| compound | symmetry | system | functional | remark | result |
|---|---|---|---|---|---|
| monoclinic Ga1 Ge1 Mg2(010) surface | P2₁/m | 4.0 Å film | AM05 | - | DOS within ~0.2 eV of E_F 0.176 states/eV per atom |
| tetragonal Ca1 Mg2 Y3(110) surface | P4/mmm | 5.3 Å film | r²SCAN | - | DOS within ~0.2 eV of E_F 1.137 states/eV per atom |
| Nb5Sn | Cmmm | (100) surface, 9.2 Å film | EV93 | - | DOS within ~0.2 eV of E_F 0.960 states/eV per atom |
| orthorhombic Al5 Sc6 Zn1(010) surface | Cmmm | 21.2 Å film | HSE06 | - | DOS within ~0.2 eV of E_F 0.339 states/eV per atom |
| CaInF6 | - | (001) film, about 13 Å thick, with Cl for the outermost F | PBEsol | - | DOS within ~0.2 eV of E_F 1.953 states/eV per atom |
| tetragonal Sc1 Zn5 Zr2(100) surface | I4/mmm | 4.4 Å film | LDA | - | DOS within ~0.2 eV of E_F 0.967 states/eV per atom |
| Ni2AuSn2 | P3m1 | - | r2SCAN+rVV10 | - | DOS within ~0.2 eV of E_F 0.373 states/eV per atom |
| tetragonal Co3 Fe5 Ni1 Pt1(110) surface | P4mm | 3.8 Å film | r²SCAN | - | DOS within ~0.2 eV of E_F 0.634 states/eV per atom; degree of spin polarisation around E_F -55.64 %; maximum local spin moment 3.302 μB |
| TiVGe | I4/mmm | - | PBEsol | - | DOS within ~0.2 eV of E_F 0.565 states/eV per atom; Voigt–Reuss–Hill shear modulus 63.73 GPa; polycrystalline Young's modulus (Hill) 169.2 GPa; second-order elastic constant C11 198.1 GPa; second-order elastic constant C12 176.3 GPa; second-order elastic constant C13 100.0 GPa |
| rhombohedral Al2 Co3 Cu2(11-20) surface | R3m | 6.5 Å film | r²SCAN | - | DOS within ~0.2 eV of E_F 0.506 states/eV per atom; degree of spin polarisation around E_F -39.40 %; maximum local spin moment 2.105 μB |
| Ti3Mo5 | C2/m | (010) surface, 6.7 Å film | r2SCAN+D3(BJ)-ATM | - | DOS within ~0.2 eV of E_F 1.163 states/eV per atom |
| monoclinic Co1 Hf2 Sn1 | P2₁/m | - | optB88-vdW | - | DOS within ~0.2 eV of E_F 0.815 states/eV per atom |
| orthorhombic Au4 Cu1 Ga1(010) surface | Cmmm | 21.7 Å film | PBEsol | doubtful | DOS within ~0.2 eV of E_F 0.262 states/eV per atom |
| tetragonal La3 Zn2(101) surface | I4/mmm | 11.0 Å film | r2SCAN+rVV10 | - | DOS within ~0.2 eV of E_F 1.081 states/eV per atom |
| orthorhombic Au1 Bi2 Sn1(100) surface | Pmmn | 7.8 Å film | r²SCAN | doubtful | DOS within ~0.2 eV of E_F 0.543 states/eV per atom |
| tetragonal Ag4 Ba1 Pd2(100) surface | I4/mmm | 7.0 Å film | SG4 | - | DOS within ~0.2 eV of E_F 0.255 states/eV per atom |